Computed values

Calculations on Tb3Si2O6Cl5 in C2/m, #12 with HSE06 (remark: 4f levels left out) yield a calculated bandgap of 6.18 eV.
Calculations on CdSeCl in P2/m, #10 with HSE06 yield a calculated bandgap of 2.32 eV.